DFT results

Crystal; Space group; Case; Functional; Remark; Result
Al3Ir; P63/mmc; Ir on Al's site, the 4f Al site; r2SCAN + defect scattering theory; "not checked against measurements; the lattice has imaginary phonons in one or more functionals"; "direction-averaged residual resistivity per atomic percent in the dilute limit 67.5 μΩ cm per at.%; a-axis residual resistivity per atomic percent in the dilute limit 69.7 μΩ cm per at.%; c-axis residual resistivity per atomic percent in the dilute limit 63.1 μΩ cm per at.%"
gaseous SiF2(NH3); -; name: amminedifluorosilicon; ωB97M-V//ωB97X-D3(BJ); the ion is at best metastable; "Si-centred 3p character of the orbital holding the additional electron in the fragmented anion 87 %; F-centred 2p character of the orbital holding the additional electron in the fragmented anion 8 %; excess-electron orbital weight outside the occupied shells of the isolated atoms (dissociated anion) 5 %; RMS orbital radius r_rms of the additional electron in the fragmented negative ion 2.2 angstrom"